With r2SCAN+rVV10, we obtain for Ca<sub>4</sub>La<sub>2</sub>O<sub>2</sub>Sb<sub>3</sub> [I4/mmm, no. 139] an absorption cross section per unit volume of a small sphere in water from 400 to 700 nm of 9.2 μm²/μm³ and an absorption cross section per unit volume of a small sphere in water from 700 to 1350 nm of 2.5 μm²/μm³.
Calculations on Fe<sub>3</sub>O<sub>12</sub>ReSr<sub>4</sub> [Im-3m, no. 229] with r2SCAN+U yield an energy above the ground-state hull of 13 meV atom⁻¹, a mass density of 6.06 g/cm³ and a ΔE<sub>f</sub> with SOC of -2.435 eV atom⁻¹.